Simulation summary

| Formula | Functional | Remark | Result |
|---|---|---|---|
| hexagonal Ti$_2$AlC (0001) deposited on rhombohedral RbSmO$_2$ (10-14), lattice match 2 | r2SCAN+rVV10 | this method failed a lab check: work of separation | interfacial work of separation 1.63 J/m2 |
| trigonal MgI$_2$ (0001) deposited on trigonal CaMg$_2$As$_2$ (0001) | r2SCAN+rVV10 | - | interfacial work of separation 0.269 J/m2; shortest interatomic distance across the interface 3.15 angstrom; interface dipole (ID) -0.784 eV |
| Fd-3m LuRh2(111) on Fd-3m LuIr2(111) | r2SCAN+rVV10 | - | interfacial work of separation 5.25 J/m2; shortest interatomic distance across the interface 2.62 angstrom; contact potential difference -1.67 eV |
| P-3m1 PtTe2(0001) on Pbam Pb3O4(110) | r2SCAN+rVV10 | this method failed a lab check: work of separation | interfacial work of separation 0.300 J/m2 |
| R-3m CdCl2(0001) on F-43m GaAs(111)A, fit 2 | r2SCAN+rVV10 | - | interfacial work of separation 0.276 J/m2; shortest interatomic distance across the interface 3.11 angstrom; interface dipole (ID) -0.0896 eV |
| B2 VTc (100) deposited on trigonal Te (10-10) | r2SCAN+rVV10 | this method failed a lab check: work of separation | interfacial work of separation 3.25 J/m2 |
| Pnma YFeO3(001) on Pm-3m SrTiO3(110) | r2SCAN+rVV10 | - | interfacial work of separation 2.91 J/m2; shortest interatomic distance across the interface 1.90 angstrom; interface dipole (ID) -0.0602 eV |
| hexagonal VB$_2$ (10-12) deposited on cubic CdSe (110) | r2SCAN+rVV10 | this method failed a lab check: work of separation | interfacial work of separation 2.14 J/m2 |
| rhombohedral Bi (01-12) deposited on hexagonal TaSi$_2$ (10-10) | r2SCAN+rVV10 | - | interfacial work of separation 1.62 J/m2; shortest interatomic distance across the interface 2.75 angstrom; contact potential difference 0.0296 eV |
| interface between TiN (001) and TaN-ended ε-Fe2N-structured Ta$_2$N (−12−11) | r2SCAN+rVV10 | - | interfacial work of separation 3.26 J/m2; metal–substrate work of adhesion W$_a$ (not exceeding 2σ_metal) 3.26 J/m2; contact angle θ 33.8 degrees; interlayer distance at the interface 2.07 angstrom |
| tetragonal Tb$_2$O$_2$Te (101) deposited on orthorhombic P (010) | r2SCAN+rVV10 | - | interfacial work of separation 0.571 J/m2; shortest interatomic distance across the interface 3.04 angstrom; interface dipole (ID) -1.18 eV |
| R-3m Bi(01-12) on P3221 SiO2(01-11) | r2SCAN+rVV10 | this method failed a lab check: work of separation | interfacial work of separation 0.268 J/m2 |
| rhombohedral Bi$_2$Se$_3$ (0001) deposited on cubic CdS (111)A | r2SCAN+rVV10 | - | interfacial work of separation 0.376 J/m2; shortest interatomic distance across the interface 2.99 angstrom; interface dipole (ID) -0.449 eV |
| trigonal SrGeTeO$_6$ (0001) deposited on rhombohedral ZnTiO$_3$ (0001) | r2SCAN+rVV10 | - | interfacial work of separation 1.17 J/m2; shortest interatomic distance across the interface 1.95 angstrom; interface dipole (ID) -2.89 eV |
| cubic SrO (100) deposited on trigonal La$_2$O$_3$ (01-11) | r2SCAN+rVV10 | - | interfacial work of separation 0.883 J/m2; shortest interatomic distance across the interface 2.37 angstrom; interface dipole (ID) -0.701 eV |
| rhombohedral Tl$_2$O (0001) deposited on rhombohedral NaErS$_2$ (0001) | r2SCAN+rVV10 | - | interfacial work of separation 0.293 J/m2; shortest interatomic distance across the interface 3.05 angstrom; interface dipole (ID) 0.775 eV |